Ru(Me-amd)2(CO)2 adsorbed on Al-terminated RuAl(100) precovered with 14.9 Al per nm², 1.61 nm² cell, Me-amd: N,N'-dimethylacetamidinate / optB88-vdW//rev-vdW-DF2 (remark: the same calculation in rev-vdW-DF2 missed its lab check on clean surfaces; the surface itself rearranges; the layer is metastable; it binds differently on the clean surface) / adsorption energy penalty vs. the clean surface (positive = weaker binding) -0.10 eV
fluorinated monoclinic ZrO2(-111), with 18.0 F per nm², recoil ejection of O from the surface, kick 50° from the outward normal at a random open azimuth to the O atom, which has 3 O-Zr bonds to the surface and lies 1.89 Å below the highest atom, 1.33 nm² cell at 0 K / RPBE on r²SCAN geometries (remark: not checked against measurements) / neutral O removal energy at frozen geometry 8.74 eV
Ge-I, substitutional B adjacent to substitutional S, at the measured lattice, charge +1, C3v symmetry, local vibrational mode: the 2nd highest of 2 / r²SCAN / fraction of the mode's kinetic energy localized on the defect's B atom 0.80 / fraction of the mode's kinetic energy on a Ge atom 2.09 Å from the defect's B atom (largest fraction among 3 such atoms) 0.04 / mode KE fraction on one Ge at 2.09 Å from defect B (2nd highest of 3 values) 0.03 / mode KE fraction on one Ge at 2.09 Å from defect B (3rd highest of 3 values) 0.03 / fraction of the mode's kinetic energy localized on the defect's S atom 0.02 / angle between ⟨111⟩ and the displacement of the defect B atom 0 °
O-precovered Ru(0001) (0.25 ML, hcp sites, 2×2), surface Ru atom (bonded to H and 9 Ru, and to Si of the adsorbate; 1.1 Å below the adsorbate-free surface's top heavy atom) beside reacted SiH2(NEt2)2 (split into C8H20N2Si (on O and Ru) and 2 × H (on Ru)), coverage 0.57 per nm² / r²SCAN ΔSCF on r²SCAN+rVV10 geometries (remark: its lab check passed, but had no case like this; other products may be lower) / Ru 3d5/2 binding energy (referenced to the Fermi level, calibrated to one measured line) 279.90 eV / XPS chemical shift of Ru 3d5/2 from the substrate component -0.09 eV / initial-state contribution to the substrate-referenced ruthenium 3d5/2 binding-energy shift -0.18 eV / core-hole screening contribution to the Ru 3d5/2 BE shift relative to the substrate signal 0.09 eV
H-phase MoTe2 monolayer supported on a polar CuGaP2Se6 monolayer, √3×√3 on 1×1 cells, rotated by 30°, the polar layer strained to fit, the polar layer's dipole away from H-MoTe2, which lies on its side without the Cu / r²SCAN+rVV10 (remark: not checked against measurements; the polarity is only the starting one, as the polar layer doesn't keep both) / E_b 20.13 meV Å⁻² / vdW gap d_vdW (atomic plane to atomic plane) 3.450 angstrom / electrostatic potential step ΔV (upper minus lower vacuum) -0.071 V / electron transfer from the polar layer to H-MoTe2 1.30 ×10¹² cm⁻²
ZnInGaO4 (R3m), Ag on Ga's site, ordered model, neutral, 1e20 defects/cm³ / PBEsol (partly with r²SCAN force constants) + T-matrix and Boltzmann transport (remark: the same calculation in r2SCAN missed its lab check; the real, disordered material conducts heat much less well) / defect contribution to the mean phonon scattering rate at 0.5 THz 0.025 ns⁻¹ / defect contribution to the mean phonon scattering rate at 1 THz 0.42 ns⁻¹ / defect contribution to the mean phonon scattering rate at 1.5 THz 3.3 ns⁻¹ / defect contribution to the mean phonon scattering rate at 2 THz 44 ns⁻¹ / defect contribution to the mean phonon scattering rate at 3 THz 64 ns⁻¹ / defect contribution to the mean phonon scattering rate at 4 THz 52 ns⁻¹
NiSi2 (Fm-3m, No. 225), Co diffusion via vacancies, starting from Co on Si's site and a vacancy of Si, whose lowest pair has Co moved to Ni's site / PBEsol on r²SCAN geometries (remark: not checked against measurements; the host rearranges differently round the pair and the lone vacancy) / E_b(solute–vacancy), with E_b > 0 for attraction 0.57 eV
hydrolysis of the Si–H bond of the silicon cluster model SiH(SiH3)2-H in water, 6 further explicit waters, in pure water, associative path / ωB97M-V/SMD//B3LYP-D4 (remark: this method missed its lab check; the change with temperature is unreliable) / maximum Gibbs energy rise from the reactants or any minimum to a later transition state at 80 °C 125.4 kJ mol⁻¹ / decadic logarithm of the Eyring–Polanyi rate per bond in s⁻¹ at 80 °C in neat water -5.7 / maximum Gibbs energy rise from the reactants or any minimum to a later transition state at 160 °C 139.5 kJ mol⁻¹ / decadic logarithm of the Eyring–Polanyi rate per bond in s⁻¹ at 160 °C in neat water -3.9
Ir(hfac)(CO)2 adsorbed on Ir(211) precovered with 7.7 NH per nm², 1.82 nm² cell, hfac: hexafluoroacetylacetonate / optB88-vdW//rev-vdW-DF2 (remark: the same calculation in rev-vdW-DF2 missed its lab check on clean surfaces; an adsorbed state may be short-lived; it may split as it lands) / binding energy to the surface (negative if bound) -1.76 eV
m-HfO2(-111), initially bare, θ(HBr) = 10.7 nm⁻², removal of one surface atom as H2O(g), 1.31 nm² cell / RPBE//r²SCAN+rVV10 (remark: not checked against measurements; a rebuilt layer, which a real surface needn't reach; an upper bound) / energy of removal at the most favourable site found, using surface ligands where any are needed 0.74 eV
4H-SiC, Be replacing C, 4H polytype, charge -1, spin 1/2, on the quasi-cubic site of C, about Cs symmetry, nucleus: Si with 4 C at 1.88 to 1.90 Å, 4.76 Å from the atom with the most spin, mean of 2 alike / r²SCAN on HSE06 geometries / net spin within the atom's Voronoi cell 0.013 electrons
amorphous oxide of Ga and Zn in the atomic ratio 1:2, Zn atom (bonded to 4 O; 3.45 Å from the defect) at interstitial H (charge -1; as a hydroxyl; nearest metals Zn at 2.2 Å, Zn at 2.4 Å, Zn at 2.4 Å, Zn at 2.5 Å and Zn at 2.6 Å) / HSE06 on r²SCAN geometries (remark: such values missed their lab check; a learned potential made the glass; metals trap two of the electrons, and in HSE06 such forms are almost never as stable as charge +1; includes a lasting rearrangement of the glass) / ⁶⁷Zn NQCC (C_Q) 24.2 MHz
surface reaction CO(ads) → C(ads) + O(ads) on Co/Si-terminated CoSi(100) with 3.4 CO per nm² coadsorbed, 1.17 nm² cell / optB88-vdW//rev-vdW-DF2 (remark: not checked against measurements; the surface itself rearranges) / reaction energy at infinite separation of the adsorbed species 1.34 eV
amorphous SiO2 with 4.1 Si-CH3 per nm², one impact of a neutral 25 eV Ar atom, incident along the normal, on a line that passes 1.54 Å from O 3.2 Å below the top and 1.40 Å from O 5.8 Å below the top, slab at 0 K, depths below the host's highest atom, negative above it / r²SCAN molecular dynamics (remark: the total energy wasn't well conserved; one trajectory, not a mean; a learned potential made the glass) / E_kin,slab(t = 36.7 fs) 0.06 eV / E_kin,slab(t = 42.9 fs) 0.78 eV / E_kin,slab(t = 72.2 fs) 7.12 eV / E_kin,slab(t = 106.7 fs) 8.10 eV / E_kin,slab(t = 243.2 fs) 6.72 eV / E_kin,slab(t = 340.7 fs) 5.51 eV
a-SiO2 (1 OH per 6 Si, Si36O75H6 supercell), reaction Si-OH + H2S → Si-SH + H2O of one molecule with one Si-OH bond, at one 1.61 Å bond picked as typical, with the attacked Si bonded to 4 O, and the leaving O to 1 H and 1 Si at an angle of 117° to the bond / r²SCAN+rVV10 (remark: barely checked against measurements; the glass is a bond-switching model; probably about 0.2 eV too low, to judge by coupled cluster on molecules; the highest of 2 saddles; a higher saddle may lie on the way) / energy of the transition state with respect to the separated reactants (free molecule and glass) 1.56 eV / transition-state energy above the molecule's lowest state beside the bond 1.83 eV
diamond cubic Si (Fd-3m, No. 227), substitutional S adjacent to substitutional Zn, net spin 1 μB at charge +1 and 0 μB at charge 0 / HISS (remark: such barriers missed their lab check, and real ones can be far lower) / electron capture barrier from Marcus theory (initial charge state +1) 1.69 eV / classical hole trapping barrier from configuration-coordinate potential energy curves, defect charge 0 before capture 0.00 eV / Marcus hole-capture barrier, q = 0 0.00 eV
amorphous oxide of In and Ga in the atomic ratio 1:5, O atom (bonded to 1 In and 2 Ga; 3.12 Å from the defect) at interstitial H (charge -1; as H on metal; nearest metals Ga at 1.5 Å, Ga at 2.3 Å, Ga at 2.9 Å, Ga at 3.3 Å and In at 3.4 Å) / HSE06 on r²SCAN geometries (remark: such values missed their lab check; a learned potential made the glass; usually not the lowest form at this charge) / ¹⁷O NMR quadrupolar coupling parameter C_Q 4.74 MHz
gaseous TeCl(NEt2), name: chloro(diethylamido)tellurium / PBE0-D3(BJ)//ωB97X-D3(BJ) (remark: not checked against measurements) / VIE 8.00 eV / vertical first electron affinity 0.26 eV / adiabatic electron affinity 1.51 eV / vertical detachment energy (VDE) of the anion 2.77 eV
gaseous Ni(OH)(dmap)⁻, doublet, anion of: (1-dimethylamino-2-propoxo)(hydroxo)nickel / ωB97X-D3(BJ) / smallest nickel–oxygen internuclear separation (central atom to ligand) 1.890 angstrom / maximum centre-to-ligand Ni–O distance 1.952 angstrom / internuclear separation R(Ni–N) 2.166 angstrom / θ_min(N–Ni–O) 84 ° / widest N–Ni–O angle 108 ° / O–Ni–O angle 167 °
AlN(0001) with 75% NH2 and 25% NH3 on the top-layer Al sites, Al atom (bonded to 3 C, and to N of the surface) of intact adsorbed AlEt3, coverage 1.00 per nm² / HSE06 ΔSCF on r²SCAN+rVV10 geometries (remark: not checked against measurements; the slab has an unscreened polarization field) / Al 2p3/2 CLS (reference: Al coordinated to 3 C in a free Et3Al molecule) -2.81 eV
H_O in a-InSnO (In:Sn = 1:1), 5 sampled sites that can trap electrons, Fermi level at the conduction band minimum / HISS (remark: a learned potential made the glass; not checked against measurements) / site fraction with stable q = +1 100 %
180° domain wall on (010) in ferroelectric orthorhombic Pca2_1 HfO2 with Si substituted for Hf at the wall, with the tetragonal pattern reversed and the polar layers in register, which is locally Pbca, at -2% biaxial strain across the polar axis, charge 0, defect at (0, 0, 0) of the non-polar parent's cell, one defect per 52 Å² of wall, wall moving with oxygen crossing the cation plane / LDA on r²SCAN+rVV10 geometries (remark: not checked against measurements; a lower path may be missing) / easier-direction activation barrier for a domain-wall step across the defect 0.383 eV / energy barrier for the domain wall to step through the defect in the harder direction 0.696 eV / highest overall energy barrier for domain-wall motion past the defect in the easier direction 1.045 eV / largest overall uphill energy for the domain wall to get past the defect, harder of the two directions 1.061 eV
amorphous Ga-Zn oxide (Ga:Zn = 5:1), O atom (bonded to 3 Ga; 3.32 Å from the defect) at an O vacancy (charge 0; the missing O was bonded to 3 Ga; nearest metals Ga at 1.5 Å, Ga at 1.5 Å, Ga at 2.0 Å, Ga at 3.2 Å and Zn at 3.3 Å) / r²SCAN (remark: such values missed their lab check; a learned potential made the glass) / ¹⁷O NMR quadrupolar coupling parameter C_Q 6.31 MHz / electric-field-gradient (EFG) asymmetry η 0.32
gaseous RuH3F2 / ωB97M-V//ωB97X-D3(BJ) / ground-state spin multiplicity (2S+1) 2